crystal; space group; system; functional; theoretical Eg [eV]
YCd4SbO4; P4/mmm; on the lattice of YCd4AsO4; HSE06; 0.98